First-principles data

Formula  Case  Method  Remark  Doping reaction energy (reactant: rock-salt SrO, by-product: monoclinic ZrO2) [eV per Sr]
Pca2_1 ZrO2 (111) slab in vacuum (6 cation layers)  P ∥ c, 1 × (OH⁻ at +P, H⁺ at −P), 1 Sr_Zr + 1 V_O per 46 Å² cell, dopants mid-film  one-shot HSE06 on r²SCAN+rVV10 orbitals and geometries  not checked against measurements; the doped film is only metastable  0.923